First-principles data

According to r2SCAN+rVV10, the Ba2 Ge2 Te5(010) surface (#33) (top layer Te, then GeTe, Te and Te, from the bulk band edges) has an E$_{vac}$ − E$_{CBM}$ of 4.40 eV.